First-principles data

Task: estimate the r2SCAN+SOC result for a neutral Te-on-Se antisite (next to 2 Mo and 1 Nb) in a sheet of NbMo2Se4Te2 (27-atom cell) (remark: doubtful).
Answer: work function 5.2 eV

Q: What does DFT-r2SCAN give for the (100) surface of orthorhombic V₅Ti [No. 65] (4.3-Å-thick slab)?
A: The work function is 4.4 eV.